First-principles data

ordered Hf0.5Zr0.25Ti0.25S2 in Pm, No. 6 by CAM-B3LYP (remark: doubtful: it includes the strain energy of another functional's geometry) => enthalpy of mixing ΔH_mix from the P2/m end members HfZrS4 and HfTiS4 7.422 meV per atom